{"formula": "B3NP2", "sg": "#44", "case": "point defect B_P⁰, 30-atom cell, from the pure elements", "xc": "r²SCAN", "formation enthalpy [eV]": 2.47}
{"formula": "FeS (iron(II) sulfide)", "sg": "#129", "case": "2D sheet, 2 layers", "xc": "LDA", "remark": "doubtful", "near-Fermi-level density of states (DOS, window half-width ≈ 0.2 eV) [states/eV per atom]": 0.541}
{"formula": "B1 cadmium sulfide (110) surface", "case": "17.2 Å film", "measured": "bulk CdS (phase not stated): band gap 2.4 eV (bulk crystal)", "xc": "LDA", "calculated Eg [eV]": 0.00}
{"formula": "Cd4Mg3ZnTe8", "sg": "#119", "xc": "PET-OMAD-S+D3(BJ) (machine-learned potential)", "VRH shear modulus G [GPa]": 12.31, "VRH-averaged elastic modulus E [GPa]": 33.71, "highest Γ-point phonon frequency of the simulation cell [cm-1]": 276.0, "excess enthalpy over a mechanical mixture of P-4m2 CdZnTe2 and P-4m2 CdMgTe2 [meV atom⁻¹]": 3.407, "VRH Poisson's ratio": 0.369, "aggregate compressional wave velocity VP [km/s]": 3.358}
{"formula": "δ-AuSn", "sg": "P63/mmc", "case": "(10-10) surface, 3.8 Å film", "xc": "SevenNet-l3i5 (machine-learned potential)", "E_surf [J/m^2]": 0.27}
{"formula": "Mg5ZnO6 (010) surface", "sg": "#65", "case": "12.7 Å film", "xc": "r²SCAN", "VBM depth below vacuum [eV]": 4.47}
{"formula": "Ga2O3 (gallium oxide)", "case": "(100)-oriented film, about 12 Å thick", "xc": "RPBE+D3", "electron affinity χ [eV]": 4.78}
{"formula": "Ge (germanium)", "case": "(001) slab, 14.4 Å film, hydrogen-capped", "xc": "PBEsol", "electron affinity χ [eV]": 3.75}
{"formula": "FeCo2", "sg": "#164", "xc": "PBE", "magnetization M [μB/atom]": 1.95}
{"formula": "In2AlP3", "sg": "#164", "case": "point defect V_P⁰ (next to 3 Al and 3 In), 24-atom cell", "xc": "PBEsol", "mean radial shift ⟨Δr⟩ of the defect's first neighbours (negative if inward) [Å]": 0.118, "maximum host-atom displacement [Å]": 0.205}
{"formula": "hexagonal La2O3", "sg": "P-3m1", "case": "(0001) surface, 6.0 Å film", "measured": "bulk La2O3 (P-3m1): band gap 6.0 eV", "xc": "PBEsol", "calculated Eg [eV]": 3.90}
{"formula": "6H-zinc sulfide (10-10) surface", "sg": "#186", "case": "4.4 Å film", "measured": "ZnS (cubic, F-43m): electron affinity 3.9 eV (298 K)", "xc": "r²SCAN", "electron affinity χ [eV]": 4.00}